{"formula": "amorphous InGaZnO4", "case": "O atom (bonded to 1 Ga and 2 Zn; to 1 In, 1 Ga and 2 Zn without the defect; 3.49 Å from the defect) at interstitial H (charge -1; as H on metal; nearest metals Zn at 1.7 Å, Ga at 1.7 Å, Ga at 3.1 Å, In at 3.4 Å and In at 3.4 Å)", "xc": "HSE06 on r²SCAN geometries", "remark": "such values missed their lab check; a learned potential made the glass; usually not the lowest form at this charge; includes a lasting rearrangement of the glass; the sign means little, as η is near 1", "¹⁷O C_Q [MHz]": -2.87}